## antipolar orthorhombic (Pbca) ZrO2 doped with 12.5 cat.% Nd, charge-compensated by oxygen vacancies on 3.12% of the O sites, zero stress, one Zr28Nd4O62 special quasirandom structure (SQS)
r²SCAN+rVV10 results
effective coordination number of neodymium: 7.1
average bond length l_av of Nd: 2.383 Å
effective coordination number of zirconium: 6.5
average bond length l_av of Zr: 2.143 Å
effective coordination number of oxygen: 3.3
average bond length l_av of O: 2.158 Å

## non-crystalline Al2O3 with 7.2 surface OH groups per square nanometer, reaction O-H* + Mo(NtBu)2(NMe2)2 → O-Mo(NtBu)2(NMe2)* + HNMe2 (Mo(NtBu)2(NMe2)2 = bis(tert-butylimido)bis(dimethylamido)molybdenum) at a full inhibitor layer of bis(dimethylamino)dimethylsilane (bound by SiMe2(NMe2)2 + H* → SiC4H12N* + C2H7N; 1.8 per nm²), less one molecule per cell,, A = 1.11 nm² per cell
r²SCAN+rVV10 results
remark: one patch of a glass that a learned potential made; the slab has a lower form
transition-state H–N distance (reacting atoms): 1.30 Å
transition-state Mo–O distance (reacting atoms): 2.24 Å
transition-state O–H distance (reacting atoms): 1.18 Å
transition-state Mo–N distance (reacting atoms): 2.17 Å

## pristine Mo(110) slab, band of the symmetric C-H stretch of CH2 bonded to C and S (one mode per cell) at the reacting site after the step EtSH → SEt* + H* (EtSH dissociates at a bond to H), in-plane cell area of 1.1 nm²
PBEsol results
remark: not checked against measurements; the product may have lower forms
I_IR per cell (E ⊥ surface): 0.7 km/mol

## Bi2Ge3Te6 (#160), r²SCAN geometry
PBEsol results
remark: without dispersion, so weakly bound layers or chains may lie too far apart; it has a gap, or nearly one, in some functional, so may be no metal
areal ballistic conductance for transport normal to the (0001) plane: 0.0402 ×10¹⁵ S/m²
areal ballistic conductance for transport normal to the (10-10) plane: 0.0586 ×10¹⁵ S/m²
areal ballistic conductance for transport normal to the (11-20) plane: 0.0602 ×10¹⁵ S/m²
areal ballistic conductance for transport normal to the (10-11) plane: 0.0587 ×10¹⁵ S/m²